Simulation summary

Hf₄Ru₃Ir (I4/mmm, #139) was studied in PBEsol, where its single-crystal elastic constant C33 equals 316.3 GPa, its single-crystal elastic constant C44 equals 83.67 GPa, its νH equals 0.350, its polycrystalline longitudinal sound velocity equals 4.536 km/s, its isotropic aggregate VS equals 2.181 km/s and its elastic Debye temperature θD equals 285.9 K.
CsCdTlCl₆ (P312, #149) was studied in PBEsol, where its single-crystal elastic constant C33 equals 15.81 GPa, its single-crystal elastic constant C44 equals 5.89 GPa, its νH equals 0.342, its polycrystalline longitudinal sound velocity equals 2.500 km/s, its isotropic aggregate VS equals 1.224 km/s and its elastic Debye temperature θD equals 126.5 K.
MgLi2SiS4 (I-42m) was studied in PBEsol, where its single-crystal elastic constant C33 equals 53.65 GPa, its single-crystal elastic constant C44 equals 22.21 GPa, its νH equals 0.322, its polycrystalline longitudinal sound velocity equals 5.875 km/s, its isotropic aggregate VS equals 3.011 km/s and its elastic Debye temperature θD equals 371.7 K.
Within PBEsol, CsIF6 (R-3) is found to have a single-crystal elastic constant C33 of 20.57 GPa, a single-crystal elastic constant C44 of 3.23 GPa, a νH of 0.240, a polycrystalline longitudinal sound velocity of 2.018 km/s, an isotropic aggregate VS of 1.181 km/s and an elastic Debye temperature θD of 144.5 K.